Simulation summary

Calculations on Sn on the In site in La2Ag4InGa3 (#115) (on 1 of 4 sublattice sites) with HSE06 yield an electronic density of states near the Fermi level (within about 0.4 eV) of 0.478 states/eV per atom.
With PBEsol, we obtain for a (100) film of BaRuIrAs2 (thickness ≈ 8 Å, Co substituted for the outermost Ru) a magnetic moment of 0.07 μB per atom.
With LDA, we obtain for a (010)-oriented InAl2NAs2 surface (#8) (3.7-Å-thick slab) a calculated min. direct gap of 1.828 eV.
Calculations on Ag2GeTe3 (#44) with MS0 (remark: doubtful: it includes the strain energy of another functional's geometry) yield a ΔH_f of -0.08 eV/atom.
With rVV10, we obtain for a neutral W-on-Te antisite (site 1 of 2) in NbW2S4Te2 (#1) (36 atoms/cell) an electronic density of states near the Fermi level (within about 0.4 eV) of 0.313 states/eV per atom.
With PBEsol, we obtain for a neutral H vacancy in AgF2H (#166) (pure-element reservoirs, 32-atom supercell) a defect formation energy of 2.19 eV.
With PBEsol+DMFT, we obtain for Pb substituting for Al in Fe3Al (Fm-3m) (25% Pb) a largest screened d-shell local moment in the paramagnetic phase of 2.423 μB and a maximum instantaneous local moment of a d shell of 2.674 μB.
With TM, we obtain for P substituting for N in Zr3InN (Cmcm) (1 in 6) (remark: doubtful: it includes the strain energy of another functional's geometry) an energy of substitution of 1.52 eV.
Calculations on Nb substituting for Ta in Ta3Zn2N (P4132) (1 in 12) with AM05 (remark: doubtful: it includes the strain energy of another functional's geometry) yield an energy of substitution of -0.08 eV.
With LDA, we obtain for P on the Se site (site 3 of 7) in Ga5Al3Se7S (#156) (x_P = 14.3%) (remark: doubtful) a net spin magnetisation per cell of 0.225 μB and a highest spin moment of any atom of 0.058 μB.
Calculations on a (11-20)-oriented Sr3SSe2 surface (#164) (10.8-Å-thick slab) with vdW-DF3-opt1 (remark: doubtful: it includes the strain energy of another functional's geometry) yield an E_surf of 0.94 J/m².
With r2SCAN, we obtain for a (100)-oriented Mn3Zn2Ga2 surface (#12) (4.5-Å-thick slab) (remark: doubtful) a near-E_F spin polarization of -47.67 %.
Calculations on a neutral Rh vacancy (6-fold site) in MnRh5Se8 (#119) (pure-element reservoirs, 28-atom supercell) with PET-OMat-S (machine-learned potential) yield a defect formation energy of 1.43 eV.
With LDA, we obtain for a (110)-oriented ordered CdSe0.5Te0.5 surface (#31) (8.0-Å-thick slab) a calculated min. direct gap of 0.912 eV.
With r²SCAN+SOC, we obtain for the (010) surface of SrLa5Ag6 (Cmmm) (8.0 Å film) a workfunction of 2.91 eV.
Calculations on a neutral Te vacancy (site 2 of 7) in CdHg6Te7 (#160) (pure-element reservoirs, 42-atom supercell) with vdW-DF2 (remark: doubtful: it includes the strain energy of another functional's geometry) yield a defect formation energy of 0.29 eV.
Calculations on a neutral Pb-on-Hg antisite in PbSn2HgTe4 (#10) (32 atoms/cell) with HSE06 yield an electronic density of states near the Fermi level (within about 0.4 eV) of 0.197 states/eV per atom.
With r²SCAN+SOC, we obtain for a (110)-oriented BaPdGe surface (#198) (14.3-Å-thick slab) an E_surf of 0.83 J/m².
Calculations on Fe2SiGe7As3P5 (P1) with HSE06 yield a median optical transition energy E_med of 4.491 eV.
Calculations on Ta4IrRhNi16 (#2) with PBEsol yield a bulk modulus B_0 of 245 GPa.
With PET-OMat-S+D3(BJ) (machine-learned potential), we obtain for BaSeS (#63) a lowest optical phonon frequency at Γ (imaginary shown as negative) of 11.58 1/cm.
With HSE06+D3(BJ), we obtain for Zr on the Nb site (site 1 of 2) in Nb3S4 (#164) (on 1 of 12 sublattice sites) an energy of substitution of -1.47 eV.
With HSE06, we obtain for Fe on the Mo site in TaMo2 (#139) (on 1 of 18 sublattice sites) an energy of substitution of 1.34 eV.
Experimentally, In2S3 (I41/amd) has a band gap of 2.0 eV (β, direct). With r²SCAN+D3(BJ), we obtain for indium(III) sulfide (#141) a calculated largest E_g near the Fermi energy of 1.483 eV and a calculated energy of the lowest unoccupied state relative to the highest occupied state of 1.483 eV.